## RuHfPb2O6 [I4/m, no. 87], (100) surface, 11.3 Å film
r2SCAN results
remark: doubtful: the cell may not be fully relaxed
electronic density of states near the Fermi level (within about 0.2 eV): 0.172 states/eV per atom
degree of spin polarisation around E_F: -99.99 %

## TiNb2Ge6 [C222], (001) surface, 20.3 Å film
r2SCAN results
electronic density of states near the Fermi level (within about 0.2 eV): 0.556 states/eV per atom

## FeHfB4 [Cmmm, no. 65], (010) surface, 9.0 Å film
HSE06 results
electronic density of states near the Fermi level (within about 0.2 eV): 0.124 states/eV per atom

## AuCuSn3 [P-1], (010) surface, 13.8 Å film
r2SCAN results
electronic density of states near the Fermi level (within about 0.2 eV): 0.427 states/eV per atom